Within DFT-LDA, a 4-layer WSe2 slab with the stacking sequence AbA/BcB/CaC/BcB (sites lettered from the bottom, anions in capitals) (remark: not checked against measurements) is found to have an a (constrained to the monolayer lattice constant aML) of 3.252 Å, a potential step (top vacuum minus bottom vacuum) of -65.6 mV and an out-of-plane 2D polarization (positive upward) of -0.581 pC/m.

Within LAK on r²SCAN geometries, an O atom (bonded to 2 In and 1 Ga at 1.81 to 2.09 Å) in amorphous In-Ga-Zn oxide (In:Ga:Zn = 2:1:1) (defect-free, quenched sample 5) (remark: such values missed their lab check; a learned potential made the glass) is found to have a nuclear quadrupole coupling constant C_Q of ¹⁷O of 4.01 MHz.

Sb on Mg's site in rutile MgF2 [P42/mnm] was studied in r2SCAN meta-GGA, where its unpaired-electron count n_unp at a net charge of +3 equals 0.0, its unpaired-electron count n_unp at a net charge of +2 equals 1, its unpaired-electron count n_unp at a net charge of +1 equals 0.0, its unpaired-electron count n_unp at a net charge of 0 equals 1, its unpaired-electron count n_unp at a net charge of -1 equals 0.0 and its unpaired-electron count n_unp at a net charge of -2 equals 1.

a pair of neutral Cr and I atoms in vacuum (lowest electronic state found) was studied in scalar-relativistic r²SCAN, where its relative energy E_rel of the second-lowest vs. the lowest electronic configuration found at 1.4 Å equals 0.86 eV, its relative energy E_rel of the second-lowest vs. the lowest electronic configuration found at 1.5 Å equals 0.70 eV and its relative energy E_rel of the second-lowest vs. the lowest electronic configuration found at 1.6 Å equals 0.82 eV.

Within r²SCAN + a Boltzmann size-effect model, Pd2B [Pnnm] ((111) top surface, current in that plane and perpendicular to [10-1], single crystal with fully diffuse surfaces) (remark: not checked against measurements; its bulk resistivity comes from a calculation that missed its lab check) is found to have a 295 K resistivity of a square nanowire, 5 nm × 5 nm cross-section of 28.2 μΩ-cm, a 295 K resistivity of a square nanowire, 10 nm × 10 nm cross-section of 19.3 μΩ-cm and a 295 K resistivity of a square nanowire, 20 nm × 20 nm cross-section of 14.7 μΩ-cm.

Within transition-state theory on r²SCAN+rVV10 with PBEsol's prefactor, one Ru adatom on Ru(0001) with substitutional Pb at x = 0.25 in the first atomic layer (remark: not checked against measurements; the adatom is metastable, as it's lower once it enters or rearranges the surface; the program warned about an electronic state; the slab's magnetism may be an artefact; the added element's arrangement is assumed) is found to have a single-path hopping rate in the most favorable direction at 25 °C of 0.00012 s⁻¹, a single-path hopping rate in the most favorable direction at 100 °C of 0.26 s⁻¹, a single-path hopping rate in the most favorable direction at 250 °C of 1600 s⁻¹ and a single-path hopping rate in the most favorable direction at 400 °C of 200000 s⁻¹.

Within PBE0-D3(BJ)//ωB97X-D3(BJ), the gas-phase dissociative ionization e⁻ + AlMeBr2 → AlBr2 + CH3⁺ + 2 e⁻ (remark: not checked against measurements) is found to have a thermochemical onset at 0 K of 13.35 eV.

Within ωB97M(2)//PBE0-D3(BJ), the gas-phase reaction TiF4(py) → TiF4 + pyridine (py: pyridine) (remark: not checked against measurements) is found to have a bond dissociation enthalpy (BDE) at 298 K of 84.0 kJ/mol.

Nb on Si's site in diamond cubic Si [Fd-3m] (charge -1, 2 unpaired electrons, no free-carrier scattering, 1e20 defects/cm³) was studied in PBEsol (partly with r²SCAN force constants) + T-matrix and Boltzmann transport (remark: the same calculation in r2SCAN missed its lab check on dopants that give free carriers; leaves out scattering by the defect's spin or reorientation; from a small supercell, whose images affect the defect strongly), where its phonon heat conductivity at a temperature of 200 K equals 77.6 W/mK, its phonon heat conductivity at a temperature of 400 K equals 43.8 W/mK and its phonon heat conductivity at a temperature of 600 K equals 31.3 W/mK.

Within HSE06 hybrid DFT, Co at a substitutional site in germanium (in its lowest form at each charge) (remark: a charge isn't stable at this strain) is found to have a thermodynamic transition level 0/-1 above the valence band edge for +2% biaxial strain on (001), in the most stable defect orientation of -0.123 eV.

A pair made of Si-site P and N-site O in β-trisilicon tetranitride (charge -1, spin 1/2, on the N site with 3 Si at a mean 1.73 Å, about C1 symmetry, nucleus: Si with 4 N at 1.72 to 1.74 Å, 2.58 Å from the atom with the most spin) was studied in r²SCAN on HSE06 geometries (remark: this charge is never the stable one; the isotropic part lacks core polarization), where its ²⁹Si a_iso equals -8.36 MHz and its ²⁹Si anisotropic hyperfine parameter b (with A∥ = a + 2b) equals -2.27 MHz.

Within rev-vdW-DF2, the bond scission of adsorbed CHCH2OH that gives CCH2OH* and H* on iridium (111) (remark: not checked against measurements) is found to have a reaction energy at infinite separation of the adsorbed species of -0.43 eV.

Within DFT (PBEsol), Cu(111) with W in a quarter of its top layer (remark: the added element's arrangement is assumed) is found to have a workfunction of 4.82 eV.

the gas-phase ion-pair formation e⁻ + GaMe(vinyl) → Ga(vinyl)⁺ + CH3⁻ + e⁻ was studied in ωB97M-V//ωB97X-D3(BJ) (remark: not checked against measurements), where its thermochemical onset at 0 K equals 9.19 eV.

a freestanding (101)-oriented tetragonal ZrO2 (P42/nmc) thin film with a thickness of 8 cation layers (indexed on a 3.6 × 3.6 × 5.2 Å cell, in-plane lattice relaxed, with areas as cut, bare) was studied in r²SCAN+rVV10 (remark: not checked against measurements), where its mean nearest-neighbor cation–anion distance in cation layer 1 from the surface (two-face average) equals 2.167 Å, its mean nearest-neighbor cation–anion distance in cation layer 2 from the surface (two-face average) equals 2.161 Å, its mean nearest-neighbor cation–anion distance in cation layer 3 from the surface (two-face average) equals 2.155 Å and its mean nearest-neighbor cation–anion distance in cation layer 4 from the surface (two-face average) equals 2.152 Å.

An O atom (neighbours In at 2.05 Å (which has 5 O), In at 2.07 Å (5 O), In at 2.14 Å (4 O); 2.44 Å from the defect) at an O vacancy (charge 0; the missing O was bonded to 4 In; nearest metals In at 1.6 Å, In at 2.0 Å, In at 2.2 Å, In at 2.6 Å and Ga at 3.7 Å) in amorphous In-Ga-Zn oxide (In:Ga:Zn = 4:1:1) (1 eV broadening, energy scale calibrated to ZnO's measured peak) was studied in LAK with a full core hole on r²SCAN geometries (remark: such values missed their lab check; a learned potential made the glass; it may ionize in a larger cell), where its photon energy at which the O K-edge absorption cross section first reaches 0.25 Mb equals 530.83 eV, its centre of gravity of the oxygen K-edge X-ray absorption spectrum over 528–548 eV equals 538.31 eV, its energy position of peak 1 of 3 in the O K-edge X-ray absorption near-edge structure equals 532.5 eV, its O K-edge absorption peak energy (2nd of 3 peaks) equals 535.8 eV and its energy of the 3rd of 3 peaks in the O K-edge XAS spectrum equals 540.7 eV.